Computed values

1. Ho₂Se₃ (Fddd): r2SCAN+rVV10 mean Bader basin volume (Ho) 15.8 Å³, mean Bader basin volume (Se) 35.7 Å³
2. SrInAsO (P6₃mc): r2SCAN hole mass (in the ab plane) 0.40 m_e, hole mass (along c) 3.7 m_e
3. Mg₄Zn₃ (P6/mmm): r2SCAN mean Bader charge (Zn) -1.03 e
4. Nd₄Zr₃O₁₂ (P1̄): r2SCAN electron effective mass 1.80 electron masses
5. NiHfAsO₆ (P4₂nm): r2SCAN+U volume 10.5 Å³ per atom
6. VFe6Co (P4/mmm): r2SCAN wavelength (dip in reflectance) 400 nm, reflectance (dip in reflectance) 54 %
7. Ta₃Nb₂Au (P4/mmm): r2SCAN absorption of a small sphere in water (400 to 700 nm) 15 μm²/μm³, absorption of a small sphere in water (700 to 1350 nm) 3.9 μm²/μm³
8. AcON (C2/m): r2SCAN nearest neighbours (N–N) 1.25 Å, nearest neighbours (Ac–O) 2.48 Å
9. Sr₃CaPa₂N₆ (C2/m): r2SCAN electron effective mass 0.62 electron masses
10. Li₂SrPuO₆ (R3̄): r2SCAN+SOC r2SCAN gap with the coupling 0.38 eV
11. AgMgBr₃ (P3̄1m): r2SCAN+rVV10 distance to the next valence band 0.00 eV
12. Sr₃Ir₂Ge₄ (C2/m): r2SCAN states at the Fermi level per eV per atom of its element (Sr 4d) 0.49, states at the Fermi level per eV per atom of its element (Ir 5d) 0.55, states at the Fermi level per eV per atom of its element (Ge 4s) 0.033, states at the Fermi level per eV per atom of its element (Ge 4p) 0.40